DFT results

| Formula | Method | Result |
|---|---|---|
| interfacial Si hop in Si(001)/SiO2 at ε = -3.0% (model B, path O-Si⁴⁺-O around site 1, θ(Si-O-Si) = 123°, 150°) | PET-MAD (a learned potential) | energy change in the hop -0.924 eV; migration barrier 0.501 eV |
| Σ5(210) grain boundary in Cu, second form, with its roomy atom taken out and its tight atom taken out | r2SCAN (CP2K, on a learned potential's structure) | specific resistance 0.1777 fΩ m² |
| Σ5(310) GB in Co with interstitial B at site 1 | PET-OMATPES (a learned potential) | segregation energy per defect -2.41 eV; boundary energy -0.532 J/m²; excess volume 0.314 Å |
| a Σ11(113) grain boundary in Cu with C in hole 1 and C for its roomy atom, in a 3-fold cell | LDA (SIESTA, on a learned potential's structure, single-ζ) | specific resistance 0.6108 fΩ m² |
| oxygen on a monolayer of Ru on Ag on Au(111) | PET-MAD (a learned potential) | O adsorption energy at 1/4 ML -5.05 eV; O adsorption energy from 1/4 to 1/2 ML -4.00 eV; O adsorption energy from 1/2 to 1 ML -3.36 eV; upright O vibration at 1/4 ML 334 cm⁻¹ |
| (11-21)-plane grain boundary in elemental Ru | LDA (SIESTA, unrelaxed, basis: double-ζ polarised) | specific resistance 0.3852 fΩ m² |
| O/W(110) after exposure to 2 L of O2 at 450 K | kinetic Monte Carlo on BEEF-vdW (VASP, hop ceiling: 10) | oxygen coverage 0.31 ML |
| oxygen on Co(0001), after 3 L of O2 at 300 K | PET-MAD (a learned potential) | adsorption energy of the last O atoms -3.26 eV; mean O adsorption energy -3.78 eV |
| sample 9 of silicon contacted by amorphous Ti0.50Si0.50 with the Si atom at site 3 of plane 2 (adjacent to 2 Ti and 3 Si) replaced by Sb | r2SCAN (VASP, relaxed, spin orbit: False) | segregation energy from the bulk -0.336 eV; shift of the electron barrier -0.00265 eV; volume added by the dopant 11.7 Å³ |
| Σ7 (123) CSL boundary in molybdenum with solute C in interstitial void 1 | PET-MAD (a learned potential) | segregation energy per defect -1.54 eV; boundary energy 0.41 J/m²; excess volume 0.245 Å |
| sample 4 of the a-Ti0.33(Si,Ge)0.67/Si0.5Ge0.5 contact stack with Sn in place of Si in the amorphous layer (site 7, coordination shell of 4 Ti, 2 Ge and 2 Si) | a tunnelling model on r2SCAN (VASP, relaxed) | log10 of the contact resistivity in Ω cm² -9.17 |
| Ga migration along O-Si⁴⁺-O at the Si(110)/SiO2 interface under -1.2% strain (model A, around site 16, Si-O-Si angles 134° and 151°) | PET-MAD (a learned potential) | formation energy relative to the atom in crystalline Si 3.44 eV; energy change in the hop -0.234 eV |
| a Σ11(332) grain boundary in W with P in hole 2 and O in hole 3 | PET-MAD (a learned potential, grain ang: 16, relaxed ang: 12) | segregation energy per defect -2.62 eV; boundary energy -1.22 J/m²; excess volume 0.853 Å |
| 2-fold supercell of the molybdenum Σ3(112) grain boundary containing an open-site vacancy | LDA (Quantum ESPRESSO, on a learned potential's structure) | segregation energy per defect -0.372 eV; boundary energy 2.42 J/m² |
| Si hopping along O-Si⁴⁺-Ge(for O) at a Si(110)/SiO2 interface, model D (around 12: Si-O-Si 128° and 127°) | PET-MAD (a learned potential) | formation energy relative to the atom in crystalline Si 3.29 eV; energy change in the hop -2.00 eV |
| (10-15) GB in Ru with S inserted in interstice 1 | LDA (SIESTA, on a learned potential's structure, single-ζ) | specific resistance 0.6158 fΩ m² |
| atomic oxygen on a -2% strained V(110) surface | PET-MAD (a learned potential) | O adsorption energy at 1/4 ML -6.42 eV; O adsorption energy from 1/4 to 1/2 ML -5.56 eV; O adsorption energy from 1/2 to 1 ML -4.50 eV; upright O vibration at 1/4 ML 543 cm⁻¹ |
| sample 2 of silicon contacted by amorphous Ti0.62Si0.38 with the Si atom at site 4 of plane 2 (adjacent to 1 Ti and 4 Si) replaced by As | HSE06 + SOC | segregation energy from the bulk -0.432 eV; shift of the electron barrier 0.00935 eV |
| O on Y(0001) | r2SCAN (our DFT code, free layers: 2, k points: 12, layers: 4, vacuum ang: 18) | O adsorption energy at 1/4 ML -6.63 eV; O adsorption energy from 1/4 to 1/2 ML -6.59 eV; O adsorption energy from 1/2 to 1 ML -6.58 eV; change in work function at 1/4 ML 0.12 eV |
| sample 26 of silicon contacted by amorphous Ti0.50Si0.50 with the Si atom at site 3 of plane 1 (adjacent to 4 Ti and 3 Si) replaced by S | r2SCAN (VASP, relaxed) | segregation energy from the bulk -2.73 eV; shift of the electron barrier 0.114 eV; volume added by the dopant 5.48 Å³ |
| boron dopant occupying void site 1, next to 2 Co, in the amorphous Co0.50Si0.50 layer of a contact to silicon (sample 4) | a tunnelling model on HSE06 + SOC | log10 of the contact resistivity in Ω cm² -8.98 |
| Si⁴⁺–O–Si⁴⁺ diffusion path of germanium across site 5 (Si–O–Si = 125°) in a-SiO2 structure A | PET-MAD (a learned potential) | energy change in the hop 0.305 eV; migration barrier 1.31 eV |
| Σ5(310) W grain boundary with B at interstitial sites 1 and 2 | LDA (VASP, on a learned potential's structure) | segregation energy per defect -3.42 eV |
| B hopping along Sn(for Si²⁺)-O-C(for Si³⁺) at a Si(001)/SiO2 interface, model B (across 19: Si-O-Si 148°) at -1.2% strain | PET-MAD (a learned potential) | formation energy relative to the atom in crystalline Si 2.09 eV; energy change in the hop -1.11 eV |